With r²SCAN, we obtain for Cu2V2O7 in C2/m a rigidity modulus of 27.5 GPa, an elastic modulus (E) of 69.2 GPa, a Poisson's ratio of 0.26, a density of 3.89 g cm⁻³, a bulk modulus B of 23.3 GPa and a universal anisotropy index (5G_V/GR + KV/KR − 6) of 8.4. Experimentally, Cu2V2O7 (phase not stated) has a bulk modulus of 64 GPa. Experimentally, Cu2V2O7 (β (ziesite), C2/c) has a density of 3.86 g/cm³ (measured specific gravity, synthetic).